Calculations on the reaction MoH(Cp)* → Mo(Cp)* + H* on Mo(111) with rev-vdW-DF2 yield a breaking Mo-H bond distance at the TS of 2.56 Å, a magnitude of the imaginary vibrational wavenumber at the saddle point, slab kept rigid of 316 cm^-1, a q<sub>ads</sub>(TS), net Bader charge of -0.42 e and a ZPE correction to the forward barrier of -0.04 eV. With ωB97X-D3(BJ), we obtain for gaseous Al(CH3CH(CH3)O)(CH3)Cl an electric dipole magnitude of 1.15 D. Calculations on a top La atom (originally bonded to 9 F) carrying 1 H (the surface has 1 F fewer) on LaF<sub>3</sub> (0001) (1.33 nm² cell) with r²SCAN+rVV10 yield a La Bader charge of 2.33 e, an outward shift of the La atom of -0.01 Å, a minimum La-surface bond length of 2.37 Å and a remaining back-bond count of the La atom to the surface of 8. With LAK on r²SCAN geometries, we obtain for an In atom (bonded to 5 O; 3.76 Å from the defect) at interstitial H (charge -1; as H on metal; nearest metals Ga at 1.6 Å, Ga at 2.2 Å, In at 2.2 Å, Ga at 2.8 Å and Zn at 3.0 Å) in InGaZnO<sub>4</sub> quenched into the amorphous state at 270 K ps⁻¹ (remark: such values missed their lab check, which had only other elements; a learned potential made the glass; usually not the lowest form at this charge) a quadrupole coupling constant C_Q of ¹¹⁵In of -162 MHz. Calculations on a free-standing (101) slab of polar orthorhombic (Pca21) Hf<sub>0.5</sub>Zr<sub>0.5</sub>O<sub>2</sub> with 8 cation layers (polar axis c, Hf and Zr in alternate planes, 1×2 cell, with 3 × (F⁻ added on the positive face and O replaced by F on the negative face) per 74 Å² cell) with one-shot HSE06 on r²SCAN+rVV10 orbitals and geometries (remark: not checked against measurements; the k-mesh can miss a band edge) yield an electron affinity (EA) based on the bulk conduction band edge, on the face with positive polarisation charge of 2.62 eV and an electron affinity of the P− face measured from the bulk E<sub>C</sub> of 2.31 eV. Calculations on Si<sub>2</sub>Cl<sub>6</sub> on Ni/Si-terminated NiSi(111) with 2.6 preadsorbed Si atoms per nm² (1.16 nm² cell) with RPBE//rev-vdW-DF2 (remark: the same calculation in rev-vdW-DF2 missed its lab check on clean surfaces) yield an adsorption energy, with more negative values meaning stronger binding of 0.37 eV and a change in adsorption energy relative to the clean surface (positive = weaker binding) of -0.02 eV. Calculations on the gas-phase dissociation InMe(PH3)⁻ → InMe⁻ + PH3 with ωB97M-V//ωB97X-D3(BJ) (remark: not checked against measurements; more diffuse functions might bind the anion more) yield an energy change on dissociation at 0 K of 0.04 eV. With PBE0-D3(BJ)//ωB97X-D3(BJ), we obtain for the gas-phase reaction Si(CH3)3(OCH3) + Si(OH)(CH3)(OSiH3)2 → Si(CH3)(OSiH3)2(OSi(CH3)3) + CH3OH (second reactant: a molecular model of a silanol beside a methyl; surface modeled: a low-k organosilicate) (remark: not checked against measurements) a Δ‡H at 298 K (singlet PES, referenced to separated reactants) of 88.6 kJ/mol. Calculations on Ir (space group Fm-3m, no. 225) (in tension along [211], other stresses relaxed) with PBEsol yield a tensile stress (true) at 1% extension of 6.04 GPa, a tensile stress (true) at 2.5% extension of 14.2 GPa and a tensile stress (true) at 5% extension of 25.5 GPa. Calculations on oxygen-deficient Al-doped rutile TiO<sub>2</sub> (2 Ti-site Al and 1 O vacancy in 8 f.u.) (lowest arrangement found, (110) film clamped to the lattice of RuO2, space group Cm, the ideal rutile cell's axes a ≤ b, single domain at 0 K and fixed strain) with PBEsol (remark: the same calculation in r2SCAN+rVV10 missed its lab check; the cell is polar, so this may be a frozen ferroelectric's response; undoped rutile TiO2 comes out much too soft) yield a smallest eigenvalue of the static dielectric tensor of 27.6, a second-largest principal static dielectric constant of 32.9 and an ε<sub>static</sub> (largest eigenvalue) of 68.2. Calculations on Ga<sub>Ge</sub> in zinc-blende Ge<sub>0.5</sub>Si<sub>0.5</sub> (space group F-43m, no. 216) (ordered model, charge -1, no free-carrier scattering, 1e20 defects/cm³) with r²SCAN + T-matrix and Boltzmann transport (remark: this method missed its lab check on dopants that give free carriers; the real, disordered material conducts heat much less well) yield a lattice thermal conductivity reduction at 300 K of 9.8 % and an added lattice thermal resistivity Δ(1/κ<sub>L</sub>) at 300 K of 0.85 m K/kW. With ωB97M-V//ωB97X-D3(BJ), we obtain for the gas-phase oxidative addition Ru(CH3)Cp(CO) + SiH2Cl2 → Ru(SiH2Cl)(CH3)CpCl(CO) a transmission coefficient κ (Eckart tunneling, highest TS, 100 °C) of 1, a transmission coefficient κ (Eckart tunneling, highest TS, 200 °C) of 1, a transmission coefficient κ (Eckart tunneling, highest TS, 300 °C) of 1 and a transmission coefficient κ (Eckart tunneling, highest TS, 400 °C) of 1.